PBEsol predicts that monoclinic CsRbK₂Se₆ [No. 8] has a mean separation ⟨d⟩ between rubidium and its 7 closest neighbors of 3.429 Å and a mean separation ⟨d⟩ between cesium and its 7 closest neighbors of 3.521 Å.